First-principles data

[r2SCAN-D4//ωB97X-D3(BJ)] the gas-phase dissociative electron attachment e⁻ + MoCpCl(CO)3 → MoCl(CO)3⁻ + Cp (remark: not checked against measurements): thermochemical threshold energy at 0 K = -0.39 eV
[PBE0-D3(BJ)//ωB97X-D3(BJ)] the gas-phase ion-pair formation e⁻ + Ni(MeCp)F → NiF⁻ + MeCp⁺ + e⁻ (remark: not checked against measurements; a ground state's spin is unsure): thermochemical threshold energy at 0 K = 10.01 eV
[r2SCAN-D4//ωB97X-D3(BJ)] gas-phase ion-pair formation e⁻ + CuEt → Cu⁻ + C2H5⁺ + e⁻ (remark: not checked against measurements): thermochemical threshold energy at 0 K = 9.25 eV
[CCSD(T)//ωB97X-D3(BJ)] gas-phase dissociative electron attachment e⁻ + InCl(OEt) → In(OEt) + Cl⁻ (remark: not checked against measurements): thermochemical threshold energy at 0 K = -1.58 eV
[B2GP-PLYP-D3(BJ)//ωB97X-D3(BJ)] gas-phase dissociative electron attachment e⁻ + Al(NMe2)3 → Al(NMe2)2⁻ + NMe2 (remark: not checked against measurements): thermochemical threshold energy at 0 K = 2.90 eV
[ωB97M-V//ωB97X-D3(BJ)] formation of the MgH⁺/H⁻ ion pair in electron collisions with free MgH₂ molecules (remark: not checked against measurements): thermochemical threshold energy at 0 K = 9.16 eV
[ωB97M-V//ωB97X-D3(BJ)] In(OH)₂⁺ formation from gas-phase InH(OH)₂ (e⁻ + InH(OH)₂ → In(OH)₂⁺ + H + 2e⁻) (remark: not checked against measurements): thermochemical threshold energy at 0 K = 10.62 eV
[ωB97M-V//ωB97X-D3(BJ)] gas-phase dissociative ionization e⁻ + Ga(NHMe) → Ga + NHMe⁺ (rearranged) + 2 e⁻ (remark: not checked against measurements): thermochemical threshold energy at 0 K = 9.25 eV